First-principles data

Calculations on cleavage along the (110) plane of CoSi2 in Fm-3m, No. 225 (CaF2 prototype, layer spacing at the cut 1.88 Å, each side ending in a mixed Co/Si plane) with r2SCAN meta-GGA yield a cohesive stress at a rigid separation of 1.05 Å of 20.8 GPa, a cohesive stress at a rigid separation of 1.4 Å of 12.6 GPa, a cohesive stress at a rigid separation of 1.9 Å of 5.43 GPa, a cohesive stress at a rigid separation of 2.6 Å of 1.98 GPa and a cohesive stress at a rigid separation of 3.6 Å of 0.59 GPa.

With r2SCAN meta-GGA, we obtain for cleavage on the (110) plane of GaP in F-43m (cut between atomic planes 1.93 Å apart, with Ga and P outermost on both sides) a cohesive stress at a rigid separation of 0.15 Å of 10.1 GPa, a cohesive stress at a rigid separation of 0.3 Å of 15.8 GPa, a cohesive stress at a rigid separation of 0.45 Å of 18.8 GPa, a cohesive stress at a rigid separation of 0.6 Å of 19.8 GPa, a cohesive stress at a rigid separation of 0.8 Å of 19.0 GPa and a cohesive stress at a rigid separation of 1.05 Å of 16.2 GPa.

Calculations on cleavage fracture on a (0001) plane decorated with Ni_Co substitutional defects in Co in P63/mmc, No. 194 (Ni areal density 4.78 nm⁻², i.e. 1 per 4 in-plane primitive cells, uncharged cell, interlayer spacing 1.98 Å at the cut) with DFT (PBEsol) yield a cohesive stress at a rigid separation of 2.2 Å of 5.95 GPa.

With r2SCAN meta-GGA, we obtain for cleavage along the (110) plane of RuAl in Pm-3m, No. 221 (interlayer spacing 2.11 Å at the cut, mixed Ru/Al termination on both faces) (remark: r2SCAN probably overstates the clean faces' magnetism) a cohesive stress at a rigid separation of 0.15 Å of 19.2 GPa, a cohesive stress at a rigid separation of 0.3 Å of 30.0 GPa, a cohesive stress at a rigid separation of 0.45 Å of 34.6 GPa, a cohesive stress at a rigid separation of 0.55 Å of 35.4 GPa, a cohesive stress at a rigid separation of 0.6 Å of 35.2 GPa and a cohesive stress at a rigid separation of 0.8 Å of 31.9 GPa.

Calculations on cleavage fracture on a (111) plane decorated with La_Al substitutional defects in Al in Fm-3m, No. 225 (La areal density 3.63 nm⁻², i.e. 1 per 4 in-plane primitive cells, uncharged cell, interlayer spacing 2.30 Å at the cut) with r2SCAN meta-GGA (remark: the guests by themselves already part the crystal) yield a cohesive stress at a rigid separation of 0.25 Å of 5.66 GPa, a cohesive stress at a rigid separation of 0.45 Å of 7.37 GPa, a cohesive stress at a rigid separation of 0.65 Å of 7.69 GPa, a cohesive stress at a rigid separation of 0.9 Å of 7.17 GPa, a cohesive stress at a rigid separation of 1.4 Å of 5.37 GPa and a cohesive stress at a rigid separation of 2.2 Å of 3.04 GPa.

Calculations on cleavage along the (100) plane of NbC in Fm-3m, No. 225 (interlayer spacing 2.24 Å at the cut, mixed Nb/C termination on both faces) with r2SCAN meta-GGA yield a cohesive stress at a rigid separation of 0.15 Å of 22.2 GPa, a cohesive stress at a rigid separation of 0.3 Å of 31.1 GPa, a cohesive stress at a rigid separation of 0.4 Å of 32.2 GPa, a cohesive stress at a rigid separation of 0.45 Å of 32.0 GPa, a cohesive stress at a rigid separation of 0.6 Å of 29.7 GPa and a cohesive stress at a rigid separation of 0.8 Å of 24.2 GPa.

Calculations on cleavage on the (100) plane of PbTe in Fm-3m (cut between atomic planes 3.27 Å apart, with Pb and Te outermost on both sides) with r2SCAN meta-GGA yield a cohesive stress at a rigid separation of 0.15 Å of 2.50 GPa, a cohesive stress at a rigid separation of 0.3 Å of 3.61 GPa, a cohesive stress at a rigid separation of 0.45 Å of 3.93 GPa, a cohesive stress at a rigid separation of 0.6 Å of 3.84 GPa, a cohesive stress at a rigid separation of 0.8 Å of 3.40 GPa and a cohesive stress at a rigid separation of 1.05 Å of 2.71 GPa.

Calculations on cleavage along the (210) plane of Si in Fd-3m, No. 227 (cleaved between atomic layers spaced 0.61 Å apart) with r2SCAN meta-GGA yield a cohesive stress at a rigid separation of 0.15 Å of 12.1 GPa, a cohesive stress at a rigid separation of 0.3 Å of 20.5 GPa, a cohesive stress at a rigid separation of 0.45 Å of 26.0 GPa, a cohesive stress at a rigid separation of 0.6 Å of 29.1 GPa, a cohesive stress at a rigid separation of 0.8 Å of 30.6 GPa and a cohesive stress at a rigid separation of 1.05 Å of 28.8 GPa.

Calculations on cleavage on the (111) plane of TiC in Fm-3m (cut between atomic planes 1.25 Å apart, with C outermost on one side and Ti on the other) with r2SCAN meta-GGA (remark: r2SCAN probably overstates the clean faces' magnetism) yield a cohesive stress at a rigid separation of 0.15 Å of 35.8 GPa, a cohesive stress at a rigid separation of 0.3 Å of 60.0 GPa, a cohesive stress at a rigid separation of 0.45 Å of 73.9 GPa, a cohesive stress at a rigid separation of 0.6 Å of 79.7 GPa, a cohesive stress at a rigid separation of 0.69 Å of 80.5 GPa and a cohesive stress at a rigid separation of 0.8 Å of 79.2 GPa.